Within PBEsol, NiFePt2Ca4N2 (space group I4/mmm) is found to have a mixing enthalpy with respect to P4/mmm Ca2PtNiN and P4/mmm Ca2PtFeN of -29.31 meV atom⁻¹, a Poisson's ratio (Voigt–Reuss–Hill average) of 0.275, a speed of sound (longitudinal, polycrystalline) of 4.805 km/s, a speed of sound (shear waves, polycrystal) of 2.678 km/s and a ΘD (elastic) of 346.0 K.